First-principles data

[GGA-PBE] B2 GdMg (Pm-3m): density = 5.34 g/cm³, energy above competing phases = -27 meV/atom, cohesive energy = 2.69 eV/atom, states at Fermi level = 1.18 per eV per atom [lab value: density = 5.442 g/cm³ (CsCl type, powder, 302 K, X-ray diffraction)]
[r²SCAN] CsAgF2 (No. 166): density = 3.90 g/cm³, energy above competing phases = 104 meV/atom, cohesive energy = 3.27 eV/atom
[r²SCAN] RbLiBeF4 (No. 159): density = 2.93 g/cm³, energy above competing phases = -5 meV/atom, cohesive energy = 4.71 eV/atom
[r2SCAN+U] FeO (No. 115): density = 4.87 g/cm³, energy above competing phases = 78 meV/atom [lab value: FeO (cubic, Fm-3m): density = 5700 kg/m³ (298 K)]
[r²SCAN] CuCo3GaSe5 (No. 21): density = 5.48 g/cm³, cohesive energy = 3.77 eV/atom
[r²SCAN] clinopyroxene CaMnSi2O6: density = 3.56 g/cm³, energy above competing phases = -1 meV/atom, cohesive energy = 6.11 eV/atom [lab value: density = 3.45 g/cm³ (johannsenite)]
[r2SCAN+rVV10] Cd(NH2)I (Pmm2): density = 4.66 g/cm³, cohesive energy = 2.86 eV/atom
[r²SCAN] Sr4HgS5 (No. 12), NSP calculation: density = 4.27 g/cm³, cohesive energy = 4.24 eV/atom